Na7Ca2Pd (space group P4/nmm); DFT (r2SCAN); shear modulus: 6 GPa; Young's modulus of elasticity: 15 GPa
C2TaTi (space group P4/mmm); DFT (r2SCAN); shear modulus: 229 GPa; Young's modulus of elasticity: 550 GPa
Zn2GaAs5 (space group I-42m), no spin; DFT (r2SCAN); shear modulus: 39.5 GPa; Young's modulus of elasticity: 99.3 GPa
AsIn4P3 (space group P6_3mc); r2SCAN+rVV10; shear modulus: 32 GPa; Young's modulus of elasticity: 83 GPa
YMgO (space group Cmce); DFT (r2SCAN); shear modulus: 22 GPa; Young's modulus of elasticity: 59 GPa
PaAs (space group Fm-3m); DFT (r2SCAN); shear modulus: 64 GPa; Young's modulus of elasticity: 163 GPa
B8Si2Y5 (space group P4/mbm); DFT (r2SCAN); shear modulus: 106 GPa; Young's modulus of elasticity: 249 GPa
CNNb2 (space group P6_3/mmc); DFT (r2SCAN); shear modulus: 176 GPa; Young's modulus of elasticity: 443 GPa
IrSn2 (space group Fm-3m); r2SCAN+rVV10; shear modulus: 37 GPa; Young's modulus of elasticity: 101 GPa
MoN4V3 (space group Fmm2); DFT (r2SCAN); shear modulus: 270 GPa; Young's modulus of elasticity: 648 GPa
NiV2Se6 (space group C2/m); DFT (r2SCAN); shear modulus: 16 GPa; Young's modulus of elasticity: 40 GPa
LiPtS2Sb (space group Pca2_1); r2SCAN+rVV10; shear modulus: 36 GPa; Young's modulus of elasticity: 93 GPa
TbFe6Sn4 (space group R-3m); DFT (r2SCAN); shear modulus: 43 GPa; Young's modulus of elasticity: 113 GPa
AlB2FeO6 (space group R32); r2SCAN+U; shear modulus: 124 GPa; Young's modulus of elasticity: 311 GPa
Mo3NV (space group P4/nmm); DFT (r2SCAN); shear modulus: 122 GPa; Young's modulus of elasticity: 315 GPa
Ga2HgS2Si6 (space group P-3m1); r2SCAN+rVV10; shear modulus: 26 GPa; Young's modulus of elasticity: 65 GPa
Al2IrO6 (space group P4_2/mnm); DFT (r2SCAN); shear modulus: 129 GPa; Young's modulus of elasticity: 329 GPa
BrFOTi (space group Cmcm); r2SCAN+rVV10; shear modulus: 30 GPa; Young's modulus of elasticity: 74 GPa
OsSb2Ta8W (space group Pmm2); r2SCAN+rVV10; shear modulus: 104 GPa; Young's modulus of elasticity: 269 GPa
FOSb (space group P2_1/c); r2SCAN+D4; shear modulus: 13 GPa; Young's modulus of elasticity: 34 GPa
Pd3S4 (space group Fd-3m); DFT (r2SCAN); shear modulus: 28.8 GPa; Young's modulus of elasticity: 79.6 GPa
CoGe2O8Pb2Zn (space group P3); r2SCAN+U; shear modulus: 24 GPa; Young's modulus of elasticity: 62 GPa
Cu2Se (space group P-1); r2SCAN+rVV10; shear modulus: 14 GPa; Young's modulus of elasticity: 40 GPa
C3Mg2MnN6 (space group P-3m1); DFT (r2SCAN); shear modulus: 31 GPa; Young's modulus of elasticity: 84 GPa